DFT results

r2SCAN+rVV10 gives the orthorhombic Ba$_2$SrSnO(011) surface in Imma (top layer Sr, then O and, on the other side, top layer Sn, then 2 Ba) a mean surface energy of 0.90 J/m² and a mean tensile surface stress averaged over directions of 0.4 N/m.

r2SCAN gives the tetragonal CaPtAs(116) surface in I4$_1$md (top layer As, then Ca and, on the other side, top layer Pt, then Ca) a mean surface energy of 0.85 J/m² and a mean tensile surface stress averaged over directions of 0.4 N/m.

r2SCAN gives the (0001) surface of kagome FeSn in P6/mmm (ending in 2 Sn over Fe3Sn and, on the other side, ending in Fe3Sn over 2 Sn) a mean surface energy of 1.02 J/m² and a mean tensile surface stress averaged over directions of 2.2 N/m.

r2SCAN+rVV10 predicts that the monoclinic AgInGa$_4$Te$_8$(001) surface in C2 (top layer a half layer of Te, then Te and AgGa and, on the other side, top layer a half layer of Te, then Ga, Te and Te) has a mean surface energy of 0.56 J/m², a filled surface states above valence top of 0.33 eV and a mean tensile surface stress averaged over directions of 0.5 N/m.

r2SCAN predicts that the double perovskite La$_2$MgRhO$_6$(001) surface (top layer La$_2$O$_2$, then 2 O and, on the other side, top layer 2 O, then MgRh) has a mean surface energy of 1.45 J/m² and a mean tensile surface stress averaged over directions of 1.2 N/m.

r2SCAN gives the cubic HfTaFe$_4$(110) surface in F$\bar{4}$3m (top layer a half layer of Fe, then HfTaFe$_2$) a mean surface energy of 2.83 J/m² and a mean tensile surface stress averaged over directions of 2.0 N/m.

r2SCAN gives the hexagonal Y$_3$Mg$_3$PtZn$_2$(0001) surface in P$\bar{6}$2m (top layer Mg$_3$Zn$_2$, then Y$_3$Pt and, on the other side, top layer Y$_3$Pt, then Mg$_3$Zn$_2$) a mean surface energy of 1.13 J/m² and a mean tensile surface stress averaged over directions of 1.0 N/m.

r2SCAN+rVV10 gives the (33-1) surface of HgCd2S3 in Cc (ending in HgCd2S3 over HgCd2S3) a mean surface energy of 0.51 J/m² and a mean tensile surface stress averaged over directions of 0.1 N/m.

r2SCAN gives the (111) surface of VCrMnAl in F-43m (ending in half a plane of Cr over V and, on the other side, ending in half a plane of Cr over Al) a mean surface energy of 2.51 J/m² and a mean tensile surface stress averaged over directions of -1.1 N/m.

r2SCAN predicts that the monoclinic Ba$_2$In$_2$O$_5$(001) surface in C2/c (top layer a half layer of BaO$_2$, then In) has a mean surface energy of 0.90 J/m² and a mean tensile surface stress averaged over directions of 0.0 N/m.

r2SCAN gives the hexagonal ScRhAs(0001) surface in P$\bar{6}$2m (top layer Sc$_3$As, then Rh$_3$As$_2$ and, on the other side, top layer Rh$_3$As$_2$, then Sc$_3$As) a mean surface energy of 1.82 J/m² and a mean tensile surface stress averaged over directions of 1.7 N/m.

r2SCAN predicts that the (001) surface of SrGa2As2 in P2/m (ending in SrGa over As and, on the other side, ending in Ga over As and Sr) has a mean surface energy of 0.49 J/m² and a mean tensile surface stress averaged over directions of 0.2 N/m.